Calculated properties

At the r²SCAN+rVV10 level, C$_{10}$H$_{10}$Cl$_2$N$_2$O$_4$ (P2$_1$/c) shows an electrons per atom (filled shells, C 2p) of 2.5, a band centre from the valence band top (filled shells, C 2p) of -6.07 eV, an electrons per atom (filled shells, H 1s) of 0.6, a band centre from the valence band top (filled shells, H 1s) of -6.95 eV, an electrons per atom (filled shells, O 2p) of 4.7 and a band centre from the valence band top (filled shells, O 2p) of -4.55 eV.
At the r²SCAN level, CrSi$_3$Ta$_4$ (I4/mcm) shows an electrons per atom (filled shells, Ta 5d) of 4.2, a band centre from the Fermi level (filled shells, Ta 5d) of -2.78 eV, an electrons per atom (filled shells, Cr 3d) of 5.1, a band centre from the Fermi level (filled shells, Cr 3d) of -2.39 eV, an electrons per atom (filled shells, Si 3p) of 2.9 and a band centre from the Fermi level (filled shells, Si 3p) of -4.18 eV.
According to r²SCAN+rVV10, BBr$_5$La$_4$ (C2/m) has an electrons per atom (filled shells, Br 4p) of 5.3 and a band centre from the Fermi level (filled shells, Br 4p) of -5.16 eV.
At the r²SCAN+rVV10 level, AgHBr (Fmmm) shows an electrons per atom (filled shells, Ag 4d) of 9.9, a band centre from the valence band top (filled shells, Ag 4d) of -2.59 eV, an electrons per atom (filled shells, H 1s) of 1.0, a band centre from the valence band top (filled shells, H 1s) of -4.43 eV, an electrons per atom (filled shells, Br 4p) of 5.5 and a band centre from the valence band top (filled shells, Br 4p) of -2.27 eV.
At the r²SCAN+rVV10 level, Sc5SnTe5 (C2/m) shows an electrons per atom (filled shells, Te 5s) of 1.7, a band centre from the Fermi level (filled shells, Te 5s) of -12.02 eV, an electrons per atom (filled shells, Te 5p) of 4.7 and a band centre from the Fermi level (filled shells, Te 5p) of -3.64 eV.
According to r²SCAN, FeRh4AgGa2 (P4/mmm) has an electrons per atom (filled shells, Fe 3d) of 6.3, a band centre from the Fermi level (filled shells, Fe 3d) of -3.85 eV, an electrons per atom (filled shells, Rh 4d) of 8.4, a band centre from the Fermi level (filled shells, Rh 4d) of -2.39 eV, an electrons per atom (filled shells, Ag 4d) of 9.7 and a band centre from the Fermi level (filled shells, Ag 4d) of -4.71 eV.
At the r²SCAN+rVV10 level, HfPa$_3$Rb$_3$Se$_8$ (R-3m) shows an electrons per atom (filled shells, Rb 4p) of 6.0, a band centre from the valence band top (filled shells, Rb 4p) of -12.49 eV, an electrons per atom (filled shells, Pa 6d) of 2.5, an electrons per atom (filled shells, Pa 5f) of 1.8, a band centre from the valence band top (filled shells, Pa 5f) of -0.90 eV and an electrons per atom (filled shells, Hf 5d) of 2.7.
At the r²SCAN+rVV10 level, Ca(HSeO$_4$)$_2$·H$_2$O (P2$_1$/c) shows an electrons per atom (filled shells, H 1s) of 0.4, a band centre from the valence band top (filled shells, H 1s) of -6.52 eV, an electrons per atom (filled shells, Se 4p) of 1.4, a band centre from the valence band top (filled shells, Se 4p) of -5.32 eV, an electrons per atom (filled shells, O 2p) of 4.9 and a band centre from the valence band top (filled shells, O 2p) of -2.39 eV.